Calculated properties

r²SCAN+rVV10 run on α-cristobalite SiO₂(101) with 4.9 single Si-OH groups per nm², reaction O-SiMe3* + Ti(OiPr)4 → O-Ti(OiPr)3* + SiMe3(OiPr) (inhibitor's displacement; following O-H* + SiMe3(NMe2) → O-SiMe3* + HNMe2; the grafted Si is bonded to one O of the surface), A = 1.63 nm² per surface cell (remark: not checked against measurements) finished: pre-reaction adsorption energy, negative when bound = -1.46 eV, reaction energy from separated reactants to separated products = -0.51 eV, reaction energy from separated reactants to separated products, best site found = -0.73 eV, pre-desorption reaction energy, from separated reactants to adsorbed products = -0.86 eV, desorption energy of the gaseous product = 0.35 eV